| compound | symmetry | method | elastic tensor component C33 [GPa] | elastic tensor component C44 [GPa] | Voigt-Reuss-Hill Poisson ratio ν_VRH | aggregate compressional wave velocity VP [km s⁻¹] | polycrystalline transverse sound velocity [km s⁻¹] | θD^el [K] |
|---|---|---|---|---|---|---|---|---|
| VWTa2P4 | No. 187 | DFT-PBEsol | 441.1 | 209.4 | 0.238 | 6.246 | 3.664 | 495.5 |
| Bi2PdLa | No. 129 | hybrid DFT (HSE06) | 90.66 | 19.54 | 0.315 | 3.093 | 1.608 | 178.0 |
| Ga2Fe2YC | No. 123 | hybrid DFT (HSE06) | 243.8 | 116.9 | 0.211 | 6.694 | 4.053 | 562.5 |
| Cd2Ba2P2O | No. 139 | DFT-PBEsol | 79.77 | 16.42 | 0.286 | 3.850 | 2.108 | 243.2 |